DFT results

Compound  System  Method  Remark  ⁹¹Zr dipolar hyperfine term T (A∥ = a_iso + 2T) [MHz]
monoclinic ZrO2  La_Zr–H_i complex, charge -1, spin 1/2, about C1 symmetry, nucleus: Zr with 7 O at 2.06 to 2.28 Å, 3.58 Å from the atom with the most spin  HSE06  hardly checked against measurements for such a metal; this charge is never the stable one; the orbital term is left out, and may be large; the isotropic part lacks core polarization  0.66